Calculated properties

Within GGA-PBE, MgTi3Ni2B4 (Pmmm) is found to have a ρ of 5.08 g/cm^3, a decomposition energy (negative if stable) of 46 meV per atom, an E_coh per atom of 5.92 eV atom⁻¹ and an electronic DOS g(E_F) of 0.56 per eV per atom. Within HSE, uranium diarsenide (UAs2) (#65) is found to have a ρ of 8.44 g/cm^3. K6LaSb3 (Cmc21) was studied in r2SCAN+rVV10, where its ρ equals 2.97 g/cm^3, its decomposition energy (negative if stable) equals 91 meV per atom and its E_coh per atom equals 2.47 eV atom⁻¹. I7Rb9 (#71) was studied in r2SCAN+rVV10, where its ρ equals 3.14 g/cm^3 and its E_coh per atom equals 2.55 eV atom⁻¹. FeKO5Y2 (#71) was studied in r2SCAN+U, where its ρ equals 4.80 g/cm^3 and its decomposition energy (negative if stable) equals 43 meV per atom. Within r²SCAN, NaPS3 (#20) is found to have a ρ of 2.08 g/cm^3, a decomposition energy (negative if stable) of 10 meV per atom and an E_coh per atom of 3.35 eV atom⁻¹. zinc germanium dinitride (ZnGeN2) (#31) was studied in GGA-PBE, where its ρ equals 5.76 g/cm^3, its E_coh per atom equals 3.88 eV atom⁻¹ and its electronic DOS g(E_F) equals 0.01 per eV per atom. BCaPt4 (#191) was studied in r²SCAN, where its ρ equals 14.20 g/cm^3, its E_coh per atom equals 5.88 eV atom⁻¹ and its electronic DOS g(E_F) equals 0.44 per eV per atom. La2CoAlO6 (Fm-3m) was studied in r2SCAN+U, where its ρ equals 7.03 g/cm^3 and its decomposition energy (negative if stable) equals 4 meV per atom. CoSbV (#216) was studied in GGA-PBE, where its ρ equals 7.79 g/cm^3, its decomposition energy (negative if stable) equals 18 meV per atom, its E_coh per atom equals 4.54 eV atom⁻¹ and its electronic DOS g(E_F) equals 1.23 per eV per atom. Within r²SCAN, full-Heusler HfNi2Sn is found to have a ρ of 11.40 g/cm^3, a decomposition energy (negative if stable) of 71 meV per atom, an E_coh per atom of 5.21 eV atom⁻¹ and an electronic DOS g(E_F) of 0.47 per eV per atom. In the lab, it shows a density of 11.35 g/cm³ (AlCu2Mn type, powder, X-ray density). Within GGA-PBE, B2PbS4 (#9) is found to have a ρ of 3.97 g/cm^3, a decomposition energy (negative if stable) of 13 meV per atom and an E_coh per atom of 4.42 eV atom⁻¹.